## MoTaSSe₃ in P3m1, neutral interstitial tantalum (Taᵢ), 48-atom supercell, referenced to the pure elements
LDA results
remark: doubtful: it includes the strain energy of another functional's geometry
defect formation energy: -0.30 eV

## Rh₃Ru in I4/mmm, neutral ruthenium monovacancy (V_Ru), supercell size: 32 atoms, chemical potential limit: Rh-rich
PBEsol results
defect formation energy: 1.96 eV

## SnCdNa₂Br₆ in R3, neutral bromine antisite on the sodium site (Br_Na) (site 1 of 2), 30-atom supercell, referenced to the pure elements
r2SCAN results
defect formation energy: 3.91 eV

## Ga₂Mg in Fd3̄m, neutral gallium monovacancy (V_Ga), supercell size: 48 atoms, chemical potential limit: Ga-rich
PBEsol results
remark: doubtful
defect formation energy: -0.04 eV

## CrNb₂Ta₃C₆ in P3m1, neutral tantalum antisite on the niobium site (Ta_Nb) (site 2 of 2), 48-atom supercell, referenced to the pure elements
SevenNet-0 (machine-learned potential) results
defect formation energy: -0.26 eV

## Zr₄CN₃ in P1̄, neutral zirconium monovacancy (V_Zr) (site 5 of 5), 32-atom supercell, referenced to the pure elements
HSE06 results
remark: doubtful: it includes the strain energy of another functional's geometry
defect formation energy: 3.22 eV

## V2Fe3Ge in P63/mmc, neutral Fe vacancy, 36-atom cell, from the pure elements
r2SCAN results
remark: doubtful
defect formation energy: 1.27 eV

## SnSi₃ in Pmmn, neutral tin monovacancy (V_Sn), supercell size: 32 atoms, chemical potential limit: Sn-rich
GAM results
remark: doubtful: it includes the strain energy of another functional's geometry
defect formation energy: 3.36 eV

## GaAlSb2 in C222, neutral H interstitial, 24-atom cell, from the pure elements
HSE06 results
remark: doubtful: it includes the strain energy of another functional's geometry
defect formation energy: 1.76 eV

## Zn₅Ag in P6̄2m, neutral zinc monovacancy (V_Zn) (next to 2 Ag and 10 Zn), supercell size: 36 atoms, chemical potential limit: Zn-rich
LDA results
remark: doubtful: it includes the strain energy of another functional's geometry
defect formation energy: 0.45 eV

## Ga₂Mg₃Si₃N₈ in P4̄, neutral magnesium monovacancy (V_Mg) (site 2 of 2), 32-atom supercell, referenced to the pure elements
r2SCAN+D3(BJ)-ATM results
remark: doubtful: it includes the strain energy of another functional's geometry
defect formation energy: 6.45 eV

## Ga₆Sr in P4/mmm, neutral interstitial strontium (Srᵢ), supercell size: 28 atoms, chemical potential limit: Sr-rich
BEEF-vdW results
remark: doubtful: it includes the strain energy of another functional's geometry
defect formation energy: 3.85 eV

## CoBaS₂O₈ in C2/m, neutral interstitial cobalt (Coᵢ), 36-atom supercell, referenced to the pure elements
r2SCAN+rVV10 results
remark: doubtful: it includes the strain energy of another functional's geometry
defect formation energy: 3.14 eV

## Pd₄Sr₃Sb₄ in Pmmm, neutral strontium antisite on the antimony site (Sr_Sb) (3-fold site), 33-atom supercell, referenced to the pure elements
TM results
remark: doubtful: it includes the strain energy of another functional's geometry
defect formation energy: 1.81 eV

## ZnCsAs in P6̄m2, neutral cesium monovacancy (V_Cs), 36-atom supercell, referenced to the pure elements
SOGGA results
remark: doubtful: it includes the strain energy of another functional's geometry
defect formation energy: 1.63 eV

## Zn₂Ag₂Ca₃P₄ in P3̄m1, neutral zinc monovacancy (V_Zn), 33-atom supercell, referenced to the pure elements
HSE06 results
remark: doubtful: it includes the strain energy of another functional's geometry
defect formation energy: 1.87 eV

## ZnAgPd₃ in C2/m, neutral carbon interstitial defect (Cᵢ), 30-atom supercell, referenced to the pure elements
SevenNet-l3i5 (machine-learned potential) results
defect formation energy: 1.74 eV

## HfSc₂MgN₄ in P2/m, neutral magnesium monovacancy (V_Mg), 32-atom supercell, referenced to the pure elements
HSE06 results
remark: doubtful: it includes the strain energy of another functional's geometry
defect formation energy: 7.09 eV

## TiNi2Al in P63/mmc, neutral Ni-on-Ti antisite, 32-atom cell, from the pure elements
LDA results
remark: doubtful: it includes the strain energy of another functional's geometry
defect formation energy: 2.07 eV

## In₆NPAs₄ in Pm, neutral arsenic monovacancy (V_As) (site 2 of 4), 24-atom supercell, referenced to the pure elements
HSE06 results
remark: doubtful: it includes the strain energy of another functional's geometry
defect formation energy: 2.45 eV

## Al₃GaMg₂O₈ in R3m, neutral aluminum antisite on the magnesium site (Al_Mg) (4-fold site), 56-atom supercell, referenced to the pure elements
r2SCAN+rVV10 results
remark: doubtful: it includes the strain energy of another functional's geometry
defect formation energy: 1.13 eV

## Al₃NiMg₂ in P6₃/mmc, neutral aluminum monovacancy (V_Al), 36-atom supercell, referenced to the pure elements
BEEF-vdW results
remark: doubtful: it includes the strain energy of another functional's geometry
defect formation energy: 0.87 eV

## Ag3Zn4Al2 in C2/m, neutral Ag vacancy (next to 2 Ag, 3 Al and 7 Zn), 36-atom cell, from the pure elements
r2SCAN results
defect formation energy: 0.49 eV

## Al₂Cu₈NiRu in P3m1, neutral aluminum monovacancy (V_Al) (next to 8 Cu), 36-atom supercell, referenced to the pure elements
HSE06 results
remark: doubtful: it includes the strain energy of another functional's geometry
defect formation energy: 1.31 eV

## BiPt₂Sb in P6̄m2, neutral platinum monovacancy (V_Pt), 32-atom supercell, referenced to the pure elements
PET-MAD-S 1.6 (machine-learned potential) results
defect formation energy: 0.53 eV

## Y₂MgS₄ in Cmc2₁, neutral yttrium monovacancy (V_Y) (6-fold site), 28-atom supercell, referenced to the pure elements
PET-OMat-S (machine-learned potential) results
defect formation energy: 8.69 eV

## PdCl₂, neutral chlorine monovacancy (V_Cl) in a sheet, supercell size: 36 atoms, chemical potential limit: Pd-rich
r2SCAN results
defect formation energy: 1.42 eV

## La4Cu3S4O4 in Fmm2, neutral O vacancy (site 2 of 2), 30-atom cell, from the pure elements
HSE06 results
remark: doubtful: it includes the strain energy of another functional's geometry
defect formation energy: 2.07 eV

## Sn₂ZnCd₃O₈ in Pm, neutral oxygen monovacancy (V_O) (site 3 of 8), 28-atom supercell, referenced to the pure elements
r2SCAN results
defect formation energy: 3.93 eV

## Cu₃Ir in P6₃/mmc, neutral carbon interstitial defect (Cᵢ), supercell size: 24 atoms, chemical potential limit: Cu-rich
HSE06 results
remark: doubtful: it includes the strain energy of another functional's geometry
defect formation energy: 0.43 eV

## Cu₃Au₄ in I4/mmm, neutral copper monovacancy (V_Cu) (13-fold site), supercell size: 35 atoms, chemical potential limit: Cu-rich
GAM results
remark: doubtful: it includes the strain energy of another functional's geometry
defect formation energy: 0.68 eV

## BiGaRbH in P3m1, neutral gallium monovacancy (V_Ga), 36-atom supercell, referenced to the pure elements
r2SCAN+D3(BJ)-ATM results
remark: doubtful
defect formation energy: 1.44 eV